DFT (LDA) run on PbCdTe2 (lead cadmium telluride) (Pmn21), (100) face, 6.8 Å thick layer (remark: doubtful) finished: density of states within about 0.2 eV of the Fermi level = 0.252 states/eV per atom
DFT (LDA) run on In3GaSb4 (Cm), (010) surface, 6.9 Å film finished: theoretical smallest direct gap = 0.415 eV
SCAN run on Pt4BiSb7 (platinum bismuth antimonide) (R3) (remark: doubtful: it includes the strain energy of another functional's geometry) finished: formation energy = -0.59 eV/atom
vdW-DF2 run on IrCu2 intermetallic (P-3m1), neutral H_i defect, -1.5% biaxial strain in the (0001) plane (cubic {111}), 27-atom supercell finished: density of states within about 0.4 eV of the Fermi level = 0.614 states/eV per atom
DFT-r2SCAN run on TaS2 (tantalum sulfide), sheet finished: density of states within about 0.4 eV of the Fermi level = 0.446 states/eV per atom
DFT (LDA) run on ScAl5N6 (R3), Zn substituting for Sc, 1 in 4 finished: lattice constant a = 5.485 Å, lattice constant c = 14.79 Å, mean distance from the doped site to its 4 nearest neighbours = 2.005 Å, change in volume per atom = -0.609 %
DFT-PBEsol run on rutile O2V, N_O defect, 1 out of 16 finished: substitution energy = 3.12 eV
DFT-PBE run on Al3As5B2GaP (Cm) finished: volume = 19.6 Å³/atom
DFT (LDA) run on GePbSSe(100) (Pmn21), 8.1 Å thick layer finished: ionization potential = 4.95 eV
SCAN run on Sr2ZrPbO6 (strontium zirconium lead oxide) (P4/mbm) finished: theoretical band gap = 1.40 eV
PET-OMAD-S (machine-learned potential) run on Föppl-structure LiO(11-20), 4.7 Å thick layer finished: surface energy = 1.00 J/m2
HSE03 run on La4N2S3 (Pnnm) finished: theoretical smallest direct gap = 2.329 eV
SCAN run on AlInSc2O6 (aluminum indium scandium oxide) (R3) finished: electron effective mass = 0.49 m_e
DFT-PBE run on CoPtGeSi (Pmc21), (010) surface, 6.0 Å film (remark: doubtful: it includes the strain energy of another functional's geometry) finished: surface energy = 1.68 J/m2
SevenNet-l3i5 (machine-learned potential) run on Zr2Ni2In intermetallic (P4/mbm) finished: volume = 17.5 Å³/atom
HSE06@PBE run on BiGeSbTe4 (R3m) finished: theoretical widest gap near the Fermi level = 0.739 eV, theoretical gap between filled and empty levels = 0.739 eV [observed: BiGeSbTe4 (trigonal, R-3m): band gap = 0.2 eV]